DFT results

| Crystal | Space group | Method | Result |
|---|---|---|---|
| monoclinic BiDy₂Rb₃Te₆ | C2/m | r²SCAN+rVV10 | CBM effective mass 0.93 m0 |
| KMo2O2(PO4)(P2O7) | C2/c | r²SCAN+U | avg. Bader charge (K) 0.92 e; avg. Bader charge (Mo) 2.68 e; avg. Bader charge (P) 3.89 e; avg. Bader charge (O) -1.38 e |
| monoclinic MgBiS₂Cl | C2/m | r²SCAN | formation energy -1.20 eV per atom |
| K2GeSi3O9 | P63/m | HSE06 | calculated band gap 6.30 eV |